detailed balance with unit sticking on rev-vdW-DF2 predicts that MoCl4 adsorbed on Si-terminated Mo5Si3(110) (remark: this method missed its lab check on binding energies; a bond is so stretched that an adsorbate may be little more than its pieces; some starts fell apart, so it may be short-lived) has a log10 of the desorption rate constant in s⁻¹ (200 °C) of -19.1, a log10 of the desorption rate constant in s⁻¹ (300 °C) of -12.5 and a log10 of the desorption rate constant in s⁻¹ (400 °C) of -7.9.
detailed balance with unit sticking on r²SCAN+rVV10//rev-vdW-DF2 predicts that CH3C(CH2)CH3(ads) on Mo3Si(110) with Si termination (remark: the same calculation in rev-vdW-DF2 missed its lab check on binding energies) has a log10 of the desorption rate constant in s⁻¹ (200 °C) of 9.9, a log10 of the desorption rate constant in s⁻¹ (300 °C) of 10.9 and a log10 of the desorption rate constant in s⁻¹ (400 °C) of 11.6.
detailed balance with unit sticking on rev-vdW-DF2 gives SiBrCl3 adsorbed on Si-terminated tetragonal WSi2(112) (remark: this method missed its lab check on binding energies) a log10 of the desorption rate constant in s⁻¹ (200 °C) of 12.4, a log10 of the desorption rate constant in s⁻¹ (300 °C) of 13.0 and a log10 of the desorption rate constant in s⁻¹ (400 °C) of 13.4.
detailed balance with unit sticking on r²SCAN+rVV10//rev-vdW-DF2 gives NO(ads) on nitrogen-terminated ε-TaN(10-11) (remark: the same calculation in rev-vdW-DF2 missed its lab check on binding energies) a log10 of the desorption rate constant in s⁻¹ (200 °C) of -31.8, a log10 of the desorption rate constant in s⁻¹ (300 °C) of -23.3 and a log10 of the desorption rate constant in s⁻¹ (400 °C) of -17.3.
detailed balance with unit sticking on RPBE//rev-vdW-DF2 gives MoF4 adsorbed on Mo(321) (remark: the same calculation in rev-vdW-DF2 missed its lab check on binding energies; some starts fell apart, so it may be short-lived) a log10 of the desorption rate constant in s⁻¹ (200 °C) of -18.4, a log10 of the desorption rate constant in s⁻¹ (300 °C) of -11.9 and a log10 of the desorption rate constant in s⁻¹ (400 °C) of -7.3.
detailed balance with unit sticking on r²SCAN+rVV10//rev-vdW-DF2 predicts that cyclo[C(CCH2)CHCHCHCH] adsorbed on δ-phase Ni2Si(100) with Ni termination (axes b < a < c) (remark: the same calculation in rev-vdW-DF2 missed its lab check on binding energies) has a log10 of the desorption rate constant in s⁻¹ (200 °C) of -15.9, a log10 of the desorption rate constant in s⁻¹ (300 °C) of -9.8 and a log10 of the desorption rate constant in s⁻¹ (400 °C) of -5.6.
detailed balance with unit sticking on RPBE//rev-vdW-DF2 predicts that AlCl(ads) on CoAl(110) with Al/Co termination (remark: the same calculation in rev-vdW-DF2 missed its lab check on binding energies) has a log10 of the desorption rate constant in s⁻¹ (200 °C) of -11.5, a log10 of the desorption rate constant in s⁻¹ (300 °C) of -6.7 and a log10 of the desorption rate constant in s⁻¹ (400 °C) of -3.4.
detailed balance with unit sticking on optB88-vdW//rev-vdW-DF2 predicts that Al(C2H5)Cl2 adsorbed on Al/Sc-terminated Al3Sc(111) (remark: the same calculation in rev-vdW-DF2 missed its lab check on binding energies) has a log10 of the desorption rate constant in s⁻¹ (200 °C) of -1.9, a log10 of the desorption rate constant in s⁻¹ (300 °C) of 1.4 and a log10 of the desorption rate constant in s⁻¹ (400 °C) of 3.7.